{"formula": "GaAl4P4Bi", "sg": "R3m", "xc": "WC", "density of states within about 0.2 eV of the Fermi level [states/eV per atom]": 0.091}